InGaZnO<sub>4</sub> (P2/m, No. 10), phosphorus on the oxygen site (P<sub>O</sub>), ordered cation arrangement, O site bonded to 2 Ga and 2 Zn at 2.03 Å on average, net magnetization 1 μB (q = +2), 0 μB (q = +1) / DD-r2SCAN + one-dimensional multiphonon theory with HSE06 coupling (remark: one charge is never the lowest (negative U); depends on where the coupling is taken; such values missed their lab check badly, and real capture can be far faster) / direct multiphonon capture cross-section at 300 K (hole capture at charge +1) 1.7e-20 cm²
the gas-phase reaction NiF2 + H2 → NiHF + HF / ωB97M(2)//PBE0-D3(BJ) (remark: not checked against measurements) / reaction enthalpy at 298 K 92.1 kJ/mol
bare Pt(111), reaction MoCl5 → MoCl4* + Cl* at a full inhibitor layer of trimethoxy(propyl)silane (bound by Si(nPr)(OMe)3 → SiC6H15O3* + ½ H2; 1.8 per nm²), 1.67 nm² cell / r2SCAN+rVV10 (remark: not checked against measurements; the inhibitors move aside, over an unknown barrier) / reaction energy (from the separated reactants to the adsorbed products) -2.30 eV
CH<sub>3</sub>C(C)CH<sub>3</sub> adspecies on the Al termination of Al<sub>3</sub>Ti(110) / rev-vdW-DF2 / shortest bond from adsorbate C to surface Al 1.97 Å / shortest bond from adsorbate C to surface Ti 2.32 Å / longest C-C bond length within the adsorbate 1.51 Å
amorphous Si<sub>3</sub>N<sub>4</sub> with 4.3 NH<sub>2</sub> and 4.3 NH per 100 Å² of surface, reaction N-H* + HfCl4 → N-HfCl3* + HCl at a full inhibitor layer of butylamine (bound by BuNH2 → C4H11N*; 1.7 per nm²), less one molecule per cell,, cell footprint 1.16 nm² / HSE06-D3(BJ)//r2SCAN+rVV10 (remark: not checked against measurements; from a constrained structure, not a true saddle; its edge-sharing tetrahedra may be unusually reactive; one patch of a glass that a learned potential made; the products lie above the transition state; the slab has a lower form) / transition-state energy (relative to the separated reactants) -1.86 eV / shift of the transition-state energy by the inhibitor (inhibited less uninhibited surface, each at its best site) -0.36 eV
Co substituting for W in free-standing monolayer 2H-WSe<sub>2</sub> / r2SCAN+rVV10 / most stable charge with Fermi level in mid gap 0.00 e
Nb (Im-3m), dissolved Co / PBEsol on r2SCAN geometries (remark: the same calculation in r2SCAN missed its lab check on differences between solutes) / equilibrium activation energy of diffusion by vacancies, from its most stable site 4.15 eV
gaseous WO3⁺, doublet, cation of: tungsten trioxide / ωB97X-D3(BJ) / zero-point energy 0.227 eV
polar orthorhombic (Pca21) HfO2 with Ta on 12.5% of the cation sites and compensating vacancies on 3.12% of the cation sites, stress-free, one quasi-random Hf27Ta4O64 cell, uniform polarization reversal with the polar and spacer layers swapping roles / LDA (remark: the same calculation in r2SCAN+rVV10 missed its lab check; real films switch at far lower fields) / intrinsic coercive field from the path's steepest slope (forward) 15.7 MV/cm / intrinsic coercive field from the path's steepest slope (backward) 18.6 MV/cm
the reaction NiF2* → NiF* + F* on Ni/Si-terminated NiSi(111) / harmonic transition-state theory on optB88-vdW//rev-vdW-DF2 (remark: the same calculation in rev-vdW-DF2 missed its lab check on barriers; the saddle has no imaginary mode on a rigid slab; the surface itself rearranges; the barrier may be too low, as DFT didn't follow the whole path) / log10 of the forward rate constant in s⁻¹ (200 °C) 12.0 / log10 of the forward rate constant in s⁻¹ (300 °C) 12.1 / log10 of the forward rate constant in s⁻¹ (400 °C) 12.2
gas-phase reaction Hf(CH3O)3Cp + SiH(NH2)3 → HfH(CH3O)2Cp + Si(NH2)3(OCH3), second reactant: a molecular model of a hydride on nitride; surface modeled: silicon nitride / transition-state theory with Eckart tunneling on PBE0-D3(BJ)//ωB97X-D3(BJ) (remark: not checked against measurements; another of the model's groups binds in the highest saddle, which may lie too low; overstated, as the saddle lies below the reactants) / log10 of the rate constant in cm³ molecule⁻¹ s⁻¹ (100 °C, high-pressure limit) -17.9 / log10 of the rate constant in cm³ molecule⁻¹ s⁻¹ (200 °C, high-pressure limit) -17.8 / log10 of the rate constant in cm³ molecule⁻¹ s⁻¹ (300 °C, high-pressure limit) -17.7 / log10 of the rate constant in cm³ molecule⁻¹ s⁻¹ (400 °C, high-pressure limit) -17.6
dissociation of adsorbed CoH(PF<sub>3</sub>) into adsorbed Co(PF<sub>3</sub>) and H on Co(0001) / rev-vdW-DF2 (remark: this method missed its lab check; a ligand is bound by another atom than usual) / activation barrier from the adsorbed reactant 0.08 eV
Al<sub>7</sub>BN<sub>8</sub> (Cm, No. 8), tungsten on the aluminum site (W<sub>Al</sub>), ordered alloy, Wyckoff position 4b coordinated by 4 N atoms at 1.90 Å on average, in the growth limit that minimizes the defect formation energy, with W and Al chemical potentials of 0 and -2.23 eV referenced to the pure elements / r2SCAN with HSE06 band edges (remark: the host itself is unstable; the chemical potentials are unsure; not checked against measurements) / formation energy with Fermi level at valence band top (charge +2) -2.67 eV / formation energy with Fermi level at valence band top (charge +1) 0.03 eV / formation energy with Fermi level at valence band top (charge 0) 3.56 eV / formation energy with Fermi level at valence band top (charge -1) 7.46 eV / formation energy with Fermi level at valence band top (charge -2) 12.14 eV / formation energy with Fermi level in mid gap 2.42 eV
amorphous phase of In-Ga-Zn-O with 1:1:2 cation stoichiometry, O atom (neighbours In at 2.07 Å (which has 3 O), In at 2.08 Å (6 O), In at 2.13 Å (6 O); 3.4 Å from the defect) at an O vacancy holding one H (charge 0; as H on metal; the missing O was bonded to 3 In and 1 Zn; nearest metals Zn at 1.9 Å, In at 2.2 Å, In at 2.8 Å, In at 3.4 Å and Zn at 3.8 Å) / HSE06 on r2SCAN geometries (remark: a learned potential made the glass; this form is never the stable one in HSE06) / net s spin on the atom (in its PAW sphere) 0.008 electrons / net p spin on the atom (in its PAW sphere) 0.089 electrons
amorphous TiO2 with 4.1 OH per nm², reaction O-H* + Hf(NMe2)4 → O-Hf(NMe2)3* + HNMe2 (Hf(NMe2)4 = tetrakis(dimethylamido)hafnium) at a full inhibitor layer of butanethiol (bound by BuSH + OH* → C4H9S* + H2O; 2.7 per nm²), less one molecule per cell,, 1.46 nm² cell, gas at 10 Pa / transition-state theory on rev-vdW-DF2//r2SCAN+rVV10 (remark: not checked against measurements; one patch of a glass that a learned potential made; with estimated vibrations) / Arrhenius activation energy of desorption of the gaseous product (250 °C) 0.60 eV / log10 of the rate constant of desorption of the gaseous product in s⁻¹ (250 °C) 12.2
clean Si(111)-2×2 with adatoms, gain peak (mostly the symmetric Si-H stretch of SiH2 bonded to two Si) in the infrared difference spectrum (after less before, reacting groups only, field normal to the surface, 20 cm-1 line width) of the step Si2H6(g) → Si2H5* + H* (at an adatom and the nearest rest atom (bare Si and bare Si)), 1.5 nm² cell / r2SCAN+rVV10 (remark: the product may have lower forms) / harmonic wavenumber 2168 cm-1